Simulation summary

## (0001) face of wurtzite-structure ZnO after hydroxylation, carrying 5.6 OH bridges per nm², O atom (bonded to H and C, and to Zn of the surface; donating an H bond to O) of intact adsorbed iPrOH, adsorbate coverage of 0.92 per nm²
r2SCAN ΔSCF on r2SCAN+rVV10 geometries results
remark: the slab has an unscreened polarization field; at best metastable, as a reacted form is lower; a bond of the surface opens
final-state (screening) part of the O 1s shift (relative to the substrate's own line): 1.21 eV